DFT results

Q: What does LAK give for Nb2WZrSe8 in Imm2?
A: The mean density of states in a window of roughly ±0.4 eV centred on EF is 0.547 states/eV per atom.

Task: estimate the DFT (PBE) result for Pb8C7Ge in P3m1 (at 2 GPa).
Answer: mean density of states in a window of roughly ±0.4 eV centred on EF 0.185 states/eV per atom

Q: What does DFT (PBEsol) give for MoTe₈W₃ in Pm, No. 6 (at 8 GPa)?
A: The mean density of states in a window of roughly ±0.4 eV centred on EF is 0.308 states/eV per atom.

Task: estimate the r2SCAN meta-GGA result for HfO₈V₂W in Cmmm, No. 65 (spins ferromagnetic).
Answer: mean density of states in a window of roughly ±0.4 eV centred on EF 0.426 states/eV per atom, spin polarization ratio near the Fermi energy 96.03 % and maximum spin magnetic moment on a single atom 1.680 Bohr magnetons

Task: estimate the PBE+D3(BJ) result for S₇TeTi₄ in Pm, No. 6 (-1% biaxial strain in the (001) plane).
Answer: mean density of states in a window of roughly ±0.4 eV centred on EF 0.439 states/eV per atom, energy relative to the unstrained structure 2.215 meV/atom and mean in-plane stress (negative in compression) -1.654 GPa

Q: What does DFT (PBEsol) give for Al₄MoNb in P2, No. 3 (at 10 GPa)?
A: The mean density of states in a window of roughly ±0.4 eV centred on EF is 0.738 states/eV per atom.

Task: estimate the revPBE result for WCr3O8 in Pm (-1.5% biaxial strain in the (001) plane).
Answer: mean density of states in a window of roughly ±0.4 eV centred on EF 0.309 states/eV per atom, spin polarization ratio near the Fermi energy 77.64 % and maximum spin magnetic moment on a single atom 2.545 Bohr magnetons

Q: What does DFT-LDA give for ScBP2 in P3m1 (on the lattice of AlBP2)?
A: The mean density of states in a window of roughly ±0.4 eV centred on EF is 0.424 states/eV per atom.

Q: What does DFT (PBEsol) give for palladium diselenide (PdSe₂) in Pa3̄, No. 205 (-2.4% uniaxial strain along [110], other dimensions held)?
A: The mean density of states in a window of roughly ±0.4 eV centred on EF is 0.577 states/eV per atom, the energy relative to the unstrained structure is 4.758 meV/atom and the uniaxial stress σ (positive in tension) is -3.318 GPa.

Q: What does WC give for Li2Fe3NbO8 in R-3m (remark: not the ground state)?
A: The mean density of states in a window of roughly ±0.4 eV centred on EF is 0.360 states/eV per atom, the spin polarization ratio near the Fermi energy is 0.49 % and the maximum spin magnetic moment on a single atom is 3.635 Bohr magnetons.

Q: What does DFT (PBE) give for orthorhombic dinickel silicide?
A: The mean density of states in a window of roughly ±0.4 eV centred on EF is 0.418 states/eV per atom.

Task: estimate the DFT (PBE) result for HgMgO₁₀ in C2/m, No. 12.
Answer: mean density of states in a window of roughly ±0.4 eV centred on EF 0.363 states/eV per atom